Computed values

With DFT-PBEsol, we obtain for HfZr3CN3 (space group Amm2) (-3.6% uniaxial strain along [001]) a longest N–X distance (X = first-shell neighbor) of 2.327 Å and an avg. transverse strain ε$_{T}$ of 0.589 %.